According to PBEsol, the surface step with line direction [11̄0] on the (110) plane of Ta [Im3̄m] (1 ML high, unreconstructed) (remark: not checked against measurements; not resolved from the numerical error) has a step-step repulsion strength A (energy per length A/w² at step spacing w) of 25 meV Å.
At the PBEsol level, step B, running along a close-packed row and exposing a triangular microfacet, on the nitrogen-terminated (111) surface of TiN [Fm3̄m] (1 ML high, unreconstructed) (remark: not checked against measurements; may include a rearrangement that the flat terrace's cell can't make; the unreconstructed terrace may be unstable against steps; fitted to a few narrow terraces) shows a step-step repulsion strength A (energy per length A/w² at step spacing w) of 4010 meV Å.
At the LDA on rescaled PBEsol geometries level, the step along [0-11] (that of faces tilted towards (100)) on the (211) surface of W [Im-3m] (unreconstructed, one layer high) (remark: not checked against measurements; fitted to a few narrow terraces) shows a step-step repulsion strength A (energy per length A/w² at step spacing w) of -378 meV Å.